compound	space group	system	theory	N(E) within ~0.2 eV of E$_{F}$ [states/eV per atom]	avg. Fermi velocity v$_{F}$ [10⁵ m/s]	degree of spin polarisation around E$_{F}$ [%]	largest on-site spin moment [μB]
tetragonal FePtNi	I4mm	at the lattice parameters of FeCoNi	PBE	0.682	3.039	-28.52	2.788